DFT results

LAK on r²SCAN geometries predicts that a Zn atom (bonded to 4 O; 3.15 Å from the defect) at interstitial H (charge -1; as H on metal; nearest metals Zn at 1.6 Å, Zn at 1.7 Å, Zn at 2.5 Å, Zn at 2.9 Å and Zn at 3.1 Å) in amorphous InGaZnO4 of low density (5.53 g/cm³) (remark: such values missed their lab check; a learned potential made the glass; usually not the lowest form at this charge; includes a lasting rearrangement of the glass) has a ⁶⁷Zn quadrupole coupling C_Q (eQV_zz/h) of -23.1 MHz.